HSE06 predicts that a neutral titanium monovacancy (V_Ti) (next to 8 Ir, 2 Nb and 2 Ti) in Ir6NbTi5 [Immm] (24-atom supercell) has a density of states within about 0.4 eV of the Fermi energy of 0.438 states/eV per atom. r²SCAN gives neutral arsenic on the nitrogen site (As_N) in As3Ca2La4N2 [I4/mmm] (33-atom supercell) a mean outward relaxation of the nearest neighbours around the defect of 0.251 Å and a displacement d_max of the most displaced host atom of 0.646 Å. r²SCAN predicts that Li substituting for Mg (site 2 of 2) in Mg2ScWO6 [R3] (1 in 8) has an energy of substitution of -0.15 eV. r2SCAN+SOC gives neutral scandium on the iridium site (Sc_Ir) (4-fold site) in B2Ir5Sc2Si [P4/mbm] (relative to the pure elements, supercell of 40 atoms) (remark: doubtful: it includes the strain energy of another functional's geometry) a formation energy of 1.59 eV.